Calculations on C14H14AgN5O2 (P2/c, monoclinic) with r2SCAN+rVV10 yield a conduction-band density-of-states effective mass of 6.0 m_0, an effective density of states at the conduction band edge at 300 K of 3.7e+20 cm⁻³, an energy separation between the two lowest conduction bands of 0.00 eV, a DOS effective mass m*_DOS (holes) of 21 m_0, an effective valence band density of states (300 K) of 2.5e+21 cm⁻³ and an energy separation between the two highest valence bands of 0.00 eV.
Calculations on Na2Zn(SeO4)2·2H2O (P-1, triclinic) with r2SCAN yield a conduction-band density-of-states effective mass of 0.50 m_0, an effective density of states at the conduction band edge at 300 K of 9e+18 cm⁻³, an energy separation between the two lowest conduction bands of 1.41 eV, a hole mass of 3.4 m_0, a DOS effective mass m*_DOS (holes) of 3.7 m_0 and an effective valence band density of states (300 K) of 1.8e+20 cm⁻³.
Calculations on Ca4SrSe5 (C2/m, monoclinic) with r2SCAN+rVV10 yield a conduction-band density-of-states effective mass of 0.99 m_0, an effective density of states at the conduction band edge at 300 K of 2.5e+19 cm⁻³, an energy separation between the two lowest conduction bands of 1.12 eV, a hole mass of 0.77 m_0, a DOS effective mass m*_DOS (holes) of 1.4 m_0 and an effective valence band density of states (300 K) of 4.1e+19 cm⁻³.
Calculations on perovskite TiFeO3 with r2SCAN+U yield a conduction-band density-of-states effective mass of 3.3 m_0, an effective density of states at the conduction band edge at 300 K of 1.5e+20 cm⁻³, a separation between the lowest conduction band and the next one of the same spin of 0.00 eV, a hole mass of 36 m_0, a DOS effective mass m*_DOS (holes) of 24 m_0 and an effective valence band density of states (300 K) of 3e+21 cm⁻³.
Calculations on RbCuCrF6 (C2) with r2SCAN+U yield a conduction-band density-of-states effective mass of 15 m_0, an effective density of states at the conduction band edge at 300 K of 1.5e+21 cm⁻³, a separation between the lowest conduction band and the next one of the same spin of 0.31 eV, a DOS effective mass m*_DOS (holes) of 19 m_0, an effective valence band density of states (300 K) of 2.2e+21 cm⁻³ and a spacing between the uppermost valence band and the next one of like spin of 0.05 eV.
With r2SCAN+rVV10, we obtain for RbH2I (Pmmn, orthorhombic) a conduction-band density-of-states effective mass of 1.1 m_0, an effective density of states at the conduction band edge at 300 K of 3e+19 cm⁻³, an energy separation between the two lowest conduction bands of 0.34 eV, a hole mass of 3.1 m_0, a DOS effective mass m*_DOS (holes) of 3.4 m_0 and an effective valence band density of states (300 K) of 1.6e+20 cm⁻³.
Calculations on pyrochlore Nb2Ca2O7 with r2SCAN yield a conduction-band density-of-states effective mass of 1.2 m_0, an effective density of states at the conduction band edge at 300 K of 3.1e+19 cm⁻³, an energy separation between the two lowest conduction bands of 0.00 eV, a hole mass of 2.8 m_0, a DOS effective mass m*_DOS (holes) of 5.1 m_0 and an effective valence band density of states (300 K) of 2.9e+20 cm⁻³.
Calculations on InTlF2 (P4mm, tetragonal) with r2SCAN+rVV10 yield a conduction-band density-of-states effective mass of 0.56 m_0, an effective density of states at the conduction band edge at 300 K of 1.1e+19 cm⁻³, an energy separation between the two lowest conduction bands of 0.00 eV, a hole mass of 0.60 m_0, a DOS effective mass m*_DOS (holes) of 0.76 m_0 and an effective valence band density of states (300 K) of 1.6e+19 cm⁻³.
With r2SCAN+U, we obtain for Mn8Ba8O21 (Pm, monoclinic) a conduction-band density-of-states effective mass of 8.4 m_0, an effective density of states at the conduction band edge at 300 K of 6.2e+20 cm⁻³, a separation between the lowest conduction band and the next one of the same spin of 0.03 eV, a hole mass of 5.2 m_0, a DOS effective mass m*_DOS (holes) of 6.2 m_0 and an effective valence band density of states (300 K) of 3.8e+20 cm⁻³.
With r2SCAN+U, we obtain for MoNaRb2F6 (Fm-3m, cubic) a conduction-band density-of-states effective mass of 0.32 m_0, an effective density of states at the conduction band edge at 300 K of 4.5e+18 cm⁻³, a separation between the lowest conduction band and the next one of the same spin of 0.86 eV, a separation between the spin-up and spin-down conduction band minima of 0.25 eV, a hole mass of 12 m_0 and a DOS effective mass m*_DOS (holes) of 19 m_0.
Calculations on PdLiIO6 (P-31c, trigonal) with r2SCAN yield a conduction-band density-of-states effective mass of 9.8 m_0, an effective density of states at the conduction band edge at 300 K of 7.7e+20 cm⁻³, an energy separation between the two lowest conduction bands of 0.00 eV, a hole mass of 3.6 m_0, a DOS effective mass m*_DOS (holes) of 10 m_0 and an effective valence band density of states (300 K) of 8.3e+20 cm⁻³.
Calculations on Hf2ON2 (P1, triclinic) with r2SCAN yield a conduction-band density-of-states effective mass of 0.69 m_0, an effective density of states at the conduction band edge at 300 K of 1.4e+19 cm⁻³, an energy separation between the two lowest conduction bands of 0.60 eV, a hole mass of 1.8 m_0, a DOS effective mass m*_DOS (holes) of 3.0 m_0 and an effective valence band density of states (300 K) of 1.3e+20 cm⁻³.
Calculations on C10H6Cl6CuN2 (C2/c, monoclinic) with r2SCAN+rVV10 yield a conduction-band density-of-states effective mass of 13 m_0, an effective density of states at the conduction band edge at 300 K of 1.1e+21 cm⁻³, a separation between the lowest conduction band and the next one of the same spin of 0.00 eV, a hole mass of 10 m_0, a DOS effective mass m*_DOS (holes) of 7.5 m_0 and an effective valence band density of states (300 K) of 5.2e+20 cm⁻³.
With r2SCAN+rVV10, we obtain for C12H15N3O7S (P2_1, monoclinic) a conduction-band density-of-states effective mass of 9.7 m_0, an effective density of states at the conduction band edge at 300 K of 7.6e+20 cm⁻³, an energy separation between the two lowest conduction bands of 0.00 eV, a hole mass of 18 m_0, a DOS effective mass m*_DOS (holes) of 15 m_0 and an effective valence band density of states (300 K) of 1.5e+21 cm⁻³.
Calculations on Be2SeS (P-4m2, tetragonal) with r2SCAN yield a conduction-band density-of-states effective mass of 0.35 m_0, an effective density of states at the conduction band edge at 300 K of 5.2e+18 cm⁻³, an energy separation between the two lowest conduction bands of 0.53 eV, a hole mass of 0.56 m_0, a DOS effective mass m*_DOS (holes) of 1.4 m_0 and an effective valence band density of states (300 K) of 4.1e+19 cm⁻³.
With r2SCAN+rVV10, we obtain for C11H8AgN5O3 (P-1, triclinic) a conduction-band density-of-states effective mass of 8.0 m_0, an effective density of states at the conduction band edge at 300 K of 5.7e+20 cm⁻³, an energy separation between the two lowest conduction bands of 0.14 eV, a hole mass of 37 m_0, a DOS effective mass m*_DOS (holes) of 12 m_0 and an effective valence band density of states (300 K) of 1e+21 cm⁻³.
Calculations on Tl6SeI4 (P4/mnc, tetragonal) with r2SCAN+rVV10 yield a conduction-band density-of-states effective mass of 0.30 m_0, an effective density of states at the conduction band edge at 300 K of 4.2e+18 cm⁻³, an energy separation between the two lowest conduction bands of 0.16 eV, a hole mass of 0.35 m_0, a DOS effective mass m*_DOS (holes) of 0.45 m_0 and an effective valence band density of states (300 K) of 7.6e+18 cm⁻³.
Calculations on CoAcH6 (R-3m, rhombohedral) with r2SCAN yield a conduction-band density-of-states effective mass of 2.1 m_0, an effective density of states at the conduction band edge at 300 K of 7.4e+19 cm⁻³, an energy separation between the two lowest conduction bands of 3.02 eV, a hole mass of 12 m_0, a DOS effective mass m*_DOS (holes) of 33 m_0 and an effective valence band density of states (300 K) of 4.7e+21 cm⁻³.
Calculations on C19H13BrOS (P-1) with r2SCAN+rVV10 yield a conduction-band density-of-states effective mass of 4.4 m_0, an effective density of states at the conduction band edge at 300 K of 2.3e+20 cm⁻³, an energy separation between the two lowest conduction bands of 0.01 eV, a hole mass of 12 m_0, a DOS effective mass m*_DOS (holes) of 6.3 m_0 and an effective valence band density of states (300 K) of 4e+20 cm⁻³.
Calculations on Ga2Se3 (I4_1md, tetragonal) with r2SCAN+rVV10 yield a conduction-band density-of-states effective mass of 1.2 m_0, an effective density of states at the conduction band edge at 300 K of 3.3e+19 cm⁻³, an energy separation between the two lowest conduction bands of 0.13 eV, a hole mass of 0.85 m_0, a DOS effective mass m*_DOS (holes) of 1.7 m_0 and an effective valence band density of states (300 K) of 5.6e+19 cm⁻³.
With r2SCAN+U, we obtain for CrSnVO6 (P42nm) a conduction-band density-of-states effective mass of 2.9 m_0, an effective density of states at the conduction band edge at 300 K of 1.2e+20 cm⁻³, a separation between the lowest conduction band and the next one of the same spin of 0.02 eV, a hole mass of 5.4 m_0, a DOS effective mass m*_DOS (holes) of 9.6 m_0 and an effective valence band density of states (300 K) of 7.5e+20 cm⁻³.
With r2SCAN+rVV10, we obtain for BaGeS2 (Pmc2_1, orthorhombic) a conduction-band density-of-states effective mass of 0.53 m_0, an effective density of states at the conduction band edge at 300 K of 9.6e+18 cm⁻³, an energy separation between the two lowest conduction bands of 0.38 eV, a hole mass of 0.70 m_0, a DOS effective mass m*_DOS (holes) of 1.3 m_0 and an effective valence band density of states (300 K) of 3.8e+19 cm⁻³.
Calculations on Cu15Ta3Nb2S20 (P-42m) with r2SCAN yield a conduction-band density-of-states effective mass of 2.1 m_0, an effective density of states at the conduction band edge at 300 K of 7.4e+19 cm⁻³, an energy separation between the two lowest conduction bands of 0.14 eV, a hole mass of 1.0 m_0, a DOS effective mass m*_DOS (holes) of 2.3 m_0 and an effective valence band density of states (300 K) of 8.6e+19 cm⁻³.
With r2SCAN+rVV10, we obtain for C9H14F5PSe (P-1, triclinic) a conduction-band density-of-states effective mass of 9.0 m_0, an effective density of states at the conduction band edge at 300 K of 6.8e+20 cm⁻³, an energy separation between the two lowest conduction bands of 0.08 eV, a hole mass of 3.9 m_0, a DOS effective mass m*_DOS (holes) of 5.9 m_0 and an effective valence band density of states (300 K) of 3.6e+20 cm⁻³.